Computed values

Q: What does DD-PBE0 on HSE06 geometries give for the Ga vacancy in beta-gallium(III) oxide (charge +1, spin 1, on the Ga site with 4 O at a mean 1.84 Å, about C1 symmetry, nucleus: Ga with 6 O at 1.91 to 2.17 Å, 8.55 Å from the atom with the most spin) (remark: a lower, rearranged state exists; the state is in doubt)?
A: The ⁶⁹Ga nuclear quadrupole coupling eQV_zz/h is 25.3 MHz and the spin density integrated over the atom's Voronoi cell is -0.001 electrons.

Q: What does r2SCAN on HSE06 geometries give for interstitial Rh in wurtzite GaN in P63mc (charge +1, spin 1, about C3v symmetry, nucleus: Ga with 4 N at 1.94 to 1.96 Å, 3.95 Å from the atom with the most spin, mean of 3 alike)?
A: The ⁶⁹Ga nuclear quadrupole coupling eQV_zz/h is 7.11 MHz and the spin density integrated over the atom's Voronoi cell is 0.011 electrons.